Compound & Symmetry & System & Functional & Result \\
\hline
triclinic InPS$_{3}$Se & P1, No. 1 & - & DFT-PBEsol & E$_{form}$ -0.35 eV/atom \\
orthorhombic ordered Ga$_{0.5}$Al$_{0.5}$Sb$_{0.5}$As$_{0.5}$ & Pmm2, No. 25 & - & DFT-r2SCAN & 50th-percentile optical transition energy 3.946 eV \\
monoclinic PdTa$_{2}$Ge$_{2}$ (palladium tantalum germanide) & C2/m, No. 12 & - & DFT-r2SCAN & avg. NN distance at the Pd site (4 neighbors) 2.453 Å \\
rhombohedral ordered Cd$_{0.5}$Zn$_{0.5}$Te & R3m, No. 160 & (0001)-plane biaxial strain: -1% & optB88-vdW & strain energy 1.385 meV/atom; average of the two in-plane principal stresses (tension taken as positive) -0.689 GPa \\